First-principles data

Task: estimate the r2SCAN+rVV10 result for a single Sb adatom on suspended graphene containing a divacancy with its 4 edge atoms alternately replaced by N and O (initial adsorption site, periodic layer of 70 atoms per supercell).
Answer: work function (on the atom's side) 4.08 eV

Q: What does r2SCAN+rVV10 give for a shorted capacitor of tetragonal (P4mm) BaTiO3 (001) between Al(001) electrodes (17 cation planes thick, ending in BaO, fcc Al strained to fit the film, abrupt single-domain model, at the interface that the polarization points away from) (remark: not checked against measurements; an electrode reconstructed)?
A: The areal density of contacts from the film's O to the electrode's Al is 6.4 per nm², the shortest length of contacts from the film's O to the electrode's Al is 1.78 Å, the mean length of contacts from the film's O to the electrode's Al is 1.78 Å, the areal density of contacts from the film's Ba to the electrode's Al is 31.8 per nm², the shortest length of contacts from the film's Ba to the electrode's Al is 3.31 Å and the mean length of contacts from the film's Ba to the electrode's Al is 3.56 Å.

Task: estimate the scalar-relativistic r2SCAN result for an isolated pair of neutral Mo and Sb atoms (lowest electronic state found).
Answer: energy of the next electron configuration found above the lowest (1.3 Å apart) 0.86 eV, energy of the next electron configuration found above the lowest (1.4 Å apart) 0.07 eV and energy of the next electron configuration found above the lowest (1.6 Å apart) 0.11 eV

Task: estimate the ωB97X-D3(BJ) result for gaseous Zr(CH2SiMe3)Cl3⁻ (doublet, anion of: trichloro(trimethylsilylmethyl)zirconium).
Answer: zero-point energy 3.804 eV

Task: estimate the DFT-r2SCAN result for the carbon-nitrogen pair ($\mathrm{C_{Si}}$–$\mathrm{N_{Si}}$) in elemental silicon (Si) (ground-state configuration in each charge state).
Answer: lowest principal value of the elastic dipole (positive if it expands the crystal) (charge -1, Fermi level at the valence band top) -32.4 eV, middle principal value of the elastic dipole (positive if it expands the crystal) (charge -1, Fermi level at the valence band top) -32.4 eV and highest principal value of the elastic dipole (positive if it expands the crystal) (charge -1, Fermi level at the valence band top) -3.6 eV

Q: What does r2SCAN+rVV10 give for the etch step NF3(g) → 3 F (each on 1 Si) + N (on 1 N), with the surface's Si-N parted (NF3 breaking its N-F bond) on bare β-Si3N4(0001) (1.50 nm² cell) (remark: the surface is metastable, as it has a lower form)?
A: The zero-point correction to the adsorption energy before reaction is 0.07 eV and the zero-point correction to the reaction energy (from the separated reactants to the product) is 0.05 eV.

Task: estimate the transition-state theory on rev-vdW-DF2//r2SCAN+rVV10 (no better than guessing on published processes) result for the initial uptake of bis(cyclopentadienyl)cobalt after the inhibitor acetic acid (100 Pa; a layer with a one-molecule gap in each cell wherever it stays, which leaves SiOCH with none) on bare Cu(111) versus methylated amorphous SiO$_2$ (SiOCH model) with 2.8 Si-CH$_3$ per nm² and 1.4 OH per nm² (at 10 Pa precursor) (remark: this method missed its lab check on sticking probabilities; first steps on ideal surfaces, not a film's selectivity; one patch of a glass that a learned potential made; the slab may have a lower form; this approach missed its lab check on selectivity; uptake on Cu(111) is rough).
Answer: log10 of the uptake rate on Cu(111) over that on SiOCH (150 °C) -6.2, log10 of the uptake rate on Cu(111) over that on SiOCH (250 °C) -6.1 and log10 of the uptake rate on Cu(111) over that on SiOCH (350 °C) 5.4

Task: estimate the DFT (LDA) result for (Sc, P) co-doped monoclinic Hf$_{0.5}$Zr$_{0.5}$O$_2$ (P21/c) with 3.12% Sc and 3.12% P on the cation sites (unstressed, disorder represented by a single Hf$_{15}$Zr$_{15}$ScPO$_{64}$ quasirandom cell) (remark: not checked against measurements).
Answer: shortest edge of the pseudocubic cell 5.081 Å, middle edge of the pseudocubic cell 5.123 Å and longest edge of the pseudocubic cell 5.255 Å

Task: estimate the r2SCAN+rVV10 result for the etch step *Ti + *NH2 + HBr(g) → *Ti-Br + NH3(g) (HBr turning NH2 into NH3; once the site has reacted with 2 HBr) on adsorbate-free TiN(100) (1.16 nm^2 surface supercell) (remark: not checked against measurements).
Answer: reaction energy (from the separated reactants to the separated products) -1.35 eV, reaction energy (from the separated reactants to the separated products, at the best site found) -1.42 eV, reaction energy (from the separated reactants to the adsorbed products, before desorption) -2.42 eV and desorption energy of the gaseous product 1.07 eV

Task: estimate the HISS result for a Ga dangling bond (backed by three N) with added F near the interface of Al2O3 on Al0.25Ga0.75N(0001) (0.8 Å into the Al0.25Ga0.75N from interface 1, the Ga face, (0001), of Al0.25Ga0.75N against Al2O3) (remark: one site in one model; the site was built around H, so may be tight; a lower structure may be missing; the passivant also bonds to other atoms; not checked against measurements).
Answer: binding energy (positive if bound) relative to a free F atom (charge 0 before and after) 5.68 eV, binding energy (positive if bound) relative to a free F atom (Fermi level at the VBM of Al0.25Ga0.75N) 2.20 eV, binding energy (positive if bound) relative to a free F atom (Fermi level at mid-gap of Al0.25Ga0.75N) 4.49 eV and binding energy (positive if bound) relative to a free F atom (Fermi level at the CBM of Al0.25Ga0.75N) 5.07 eV

Q: What does DFT-r2SCAN give for slip by 1/2[1$\bar{1}$0] on the (111) plane in zinc telluride (ZnTe) (#216) (glide-set plane) (remark: not checked against measurements)?
A: The unstable stacking fault energy (relaxed only along the normal) is 2024 mJ/m², the fraction of the slip at the energy's maximum (relaxed only along the normal) is 0.5 and the greatest restoring stress (relaxed only along the normal) is 17.15 GPa.

Task: estimate the DFT-r2SCAN result for an O atom (bonded to 2 In, 1 Ga and 1 Zn; 3.70 Å from the defect) at interstitial H (charge -1; as a hydroxyl; nearest metals Zn at 2.3 Å, In at 2.5 Å, Ga at 2.6 Å, In at 2.8 Å and In at 3.4 Å) in amorphous In-Ga-Zn oxide (In:Ga:Zn = 3:2:1) (remark: not checked against measurements; a learned potential made the glass; it may ionize in a larger cell; metals trap two of the electrons, and in HSE06 such forms are almost never as stable as charge +1; without the cell's charged background, about 0.2 eV higher per unit of positive charge; with the core hole its sign may differ).
Answer: initial-state O 1s binding-energy shift (relative to its element's mean in the defect-free film) 0.87 eV and initial-state O 1s binding-energy shift (relative to the same atom without the defect) -0.10 eV

Task: estimate the r2SCAN-D4/SMD//B3LYP-D4 with 12 explicit outer waters result for the dissociation of aqueous [Ni(C$_2$H$_7$NO)(H$_2$O)$_4$]²⁺ into [Ni(C$_2$H$_6$NO)(H$_2$O)$_4$]⁺ and H⁺ (ligand, in any protonation state: ethanolamine) (remark: the same calculation in ωB97M-V/SMD missed its lab check; the method's mean absolute error on like measurements is 2.6 log units; a structure keeps a stray imaginary mode).
Answer: pKa at 25 °C 5.3

Task: estimate the HSE06 on r2SCAN geometries result for an O atom (bonded to 1 In, 1 Ga and 2 Zn at 1.85 to 2.41 Å) in a-InGaZnO$_4$ (low density, 5.53 g/cc) (defect-free, melt-quenched sample 2) (remark: such values missed their lab check; a learned potential made the glass).
Answer: quadrupole coupling C_Q of ¹⁷O 4.04 MHz

Q: What does r2SCAN on r2SCAN+rVV10 geometries give for an O atom (in a molecule with no bond to the surface; bonded to H and C; donating an H bond to O) of intact adsorbed acetic acid on hydroxylated α-Al$_2$O$_3$(0001) surface with 15.3 bridging OH groups per nm² (0.73 nm⁻² coverage)?
A: The Bader charge of O (ground state) is -1.28 e, the Bader charge of O (with the core hole, counting its charge) is -0.74 e and the adsorbate's gain of Bader electrons with the core hole (which overstates the charge transfer) is 0.12.

Task: estimate the rev-vdW-DF2//r2SCAN+rVV10 result for a neutral Ge atom on Si's site in clean silicon (001) 2×1 surface under an equibiaxial in-plane strain of +1.5% (periodic surface cell, 2.44 nm²) (remark: r2SCAN+rVV10 missed its lab check).
Answer: segregation energy from the ninth atomic layer to the top atomic layer (negative if favourable) -0.39 eV, segregation energy from the ninth atomic layer to the second atomic layer (negative if favourable) -0.05 eV, segregation energy from the ninth atomic layer to the third atomic layer (between the dimer rows) (negative if favourable) -0.06 eV, segregation energy from the ninth atomic layer to the third atomic layer (under a dimer row) (negative if favourable) 0.03 eV, segregation energy from the ninth atomic layer to the fourth atomic layer (between the dimer rows) (negative if favourable) -0.05 eV and segregation energy from the ninth atomic layer to the fourth atomic layer (under a dimer row) (negative if favourable) 0.02 eV